DFT results

| Compound | Space group | System | Method | Remark | Result |
|---|---|---|---|---|---|
| aluminum | Fm-3m | isolated 2.96 nm thick (110) slab, 21-layer slab at 300 K, current in the [1-10] direction | PBEsol on rescaled r2SCAN geometries | not checked against measurements | ballistic conductance per width (Fermi level shifted by -0.2 eV) 47.4 G₀/nm; ballistic conductance per width (Fermi level shifted by -0.1 eV) 49.0 G₀/nm; ballistic conductance per width (Fermi level shifted by +0.1 eV) 49.5 G₀/nm; ballistic conductance per width (Fermi level shifted by +0.2 eV) 50.7 G₀/nm |
| Ti(0001)-supported W5 cluster | - | non-reacted adsorption configuration | PBEsol | the same calculation in r2SCAN+rVV10 missed its lab check; the program warned about an electronic state; the slab's magnetism may be an artefact | energy of the heaped or upright form less the flat-lying form 0.81 eV |
| pair of neutral Be and N atoms in vacuum | - | zero of energy at infinitely separated atoms, lowest electronic state obtained | scalar-relativistic ωB97M-V | not checked against measurements | interaction energy (1.2 Å apart) 0.006 eV; interaction energy (1.3 Å apart) -0.851 eV |
| S-site vacancy in a freestanding monolayer of the 1T polytype of PtS2 | - | - | dielectric-dependent range-separated hybrid r2SCAN | - | most stable charge with Fermi level in mid gap 0.00 e; highest stable charge 1 e; lowest stable charge -1 e |
| an adatom of H on free-standing monolayer SnO | - | - | dielectric-dependent range-separated hybrid r2SCAN | - | highest stable charge 1 e; lowest stable charge -1 e |
| amorphous In-Ga-Zn oxide (In:Ga:Zn = 1:1:2) | - | In atom (neighbours O at 2.13, 2.16, 2.18 and 2.24 Å; nearest metal Zn at 3.23 Å; 1.96 Å from the defect) with the most spin in its sphere at an O vacancy (charge +1; the missing O was bonded to 2 In and 2 Zn; nearest metals Zn at 1.9 Å, In at 2.0 Å, In at 2.5 Å, Zn at 3.0 Å and Ga at 3.4 Å) | LAK on r2SCAN geometries | a learned potential made the glass; this form is never the stable one in HSE06 | net s spin on the atom (in its PAW sphere) 0.106 electrons; net p spin on the atom (in its PAW sphere) 0.083 electrons; net d spin on the atom (in its PAW sphere) 0.006 electrons |
| Si2N2O | Cmc21 | C on N's site next to a vacancy of O, charge +1 | r2SCAN | - | Bader charge of Si (one atom 1.3 Å from the defect's centre) 2.79 e; Bader charge of N (mean over 2 atoms 2.5 Å from the defect's centre) -2.30 e; Bader charge of Si (mean over 2 atoms 2.6 Å from the defect's centre) 3.08 e; Bader charge of N (one atom 3.0 Å from the defect's centre) -2.31 e; Bader charge of N (one atom 3.2 Å from the defect's centre) -2.31 e; Bader charge of N (one atom 3.3 Å from the defect's centre) -2.30 e |
| an isolated pair of neutral Sr and Ta atoms | - | lowest electronic state found, head-on collision, by centre-of-mass energy | scalar-relativistic MP2 | not checked against measurements | distance of closest approach (at 300 eV) 0.936 Å; distance of closest approach (at 1000 eV) 0.692 Å |
| gas-phase reaction SiMe3Cl → SiMe2Cl + Me | - | - | a collision-limit estimate on r2SCAN-D4//PBE0-D3(BJ) | not checked against measurements | log10 of an upper bound on the high-pressure rate constant in s⁻¹ (200 °C) -20.5; log10 of an upper bound on the high-pressure rate constant in s⁻¹ (300 °C) -13.6; log10 of an upper bound on the high-pressure rate constant in s⁻¹ (400 °C) -8.8 |
| lanthanum-doped ZrO2 in the polar Pca2_1 phase, La on 6.25% of cation sites with compensating V_O on 1.56% of O sites | - | mechanically free, single SQS configuration Zr30La2O63, uniform polarization flip, spacer layers turn polar and polar layers turn into spacers | r2SCAN+rVV10 | - | volume per cation site (at the transition state) 34.64 Å³; theoretical band gap (at the transition state) 4.00 eV |
| the gas-phase dissociative ionization e⁻ + WCl5(NCO) → WCl4(NCO) + Cl⁺ + 2 e⁻ | - | - | r2SCAN-D4//ωB97X-D3(BJ) | not checked against measurements | thermochemical threshold energy at 0 K 15.62 eV |
| clean ruthenium (0001) versus OH-terminated amorphous HfO2 (6.7 OH/nm²) | - | initial uptake of HfCl4 after the inhibitor N,N-dimethylaniline (100 Pa; a layer with a one-molecule gap in each cell wherever it stays), partial pressure of the precursor: 10 Pa | transition-state theory on r2SCAN+rVV10 (no better than guessing on published processes) | this method missed its lab check on sticking probabilities; first steps on ideal surfaces, not a film's selectivity; one patch of a glass that a learned potential made; this approach missed its lab check on selectivity; uptake on HfO2 may be too high; uptake on Ru(0001) may be too high | log10 of the uptake rate on Ru(0001) over that on HfO2 (150 °C) 0.0; log10 of the uptake rate on Ru(0001) over that on HfO2 (250 °C) 0.0; log10 of the uptake rate on Ru(0001) over that on HfO2 (350 °C) 0.0 |
| germanium-doped Hf0.5Zr0.5O2 in the polar Pca2_1 phase, Ge on 6.25% of cation sites | - | (001)-oriented film, ε = -1% (biaxial), one Hf15Zr15Ge2O64 special quasirandom structure, monodomain, x1 along the long cell axis, x3 along P referenced to fluorite | r2SCAN | not checked against measurements | elastic constant C11 339 GPa; elastic constant C22 395 GPa; elastic constant C33 405 GPa; elastic constant C23 140 GPa; elastic constant C13 99 GPa; elastic constant C12 140 GPa |
| N impurity at the (11-23) symmetric tilt boundary with [1-100] tilt axis in hexagonal close-packed Ru | - | most stable interstitial site, solute coverage of 1 atom per 0.83 nm² | r2SCAN | this method missed its lab check | segregation energy from an interstitial site in bulk Ru (negative if bound) -1.55 eV |
| the reaction Mo(C6H6)2(g) + 2/3 Si3H8(g) → MoSi2(s) + 2 C6H6(g) + 8/3 H2(g) | - | - | RPBE//rev-vdW-DF2 | this method missed its lab check, putting depositions too far uphill | electronic reaction energy -3.39 eV; reaction free energy with each gas at 1 bar (200 °C) -5.08 eV; reaction free energy with each gas at 1 bar (300 °C) -5.41 eV; reaction free energy with each gas at 1 bar (400 °C) -5.74 eV |
| initially clean RuAl(110) after adsorption of 8.0 N atoms per nm² | - | reaction 1/2 N2(g) → N(surface), simulation cell with a 1.00 nm² cross-section parallel to the surface | rev-vdW-DF2//r2SCAN+rVV10 | r2SCAN+rVV10 missed its lab check; r2SCAN+rVV10's magnetism here may be an artefact; this coverage is unstable against its neighbours, or a lower structure was missed | mean reaction energy (from zero up to this coverage) -0.37 eV; mean reaction energy (from 4.0 per nm² up to this coverage) 0.03 eV |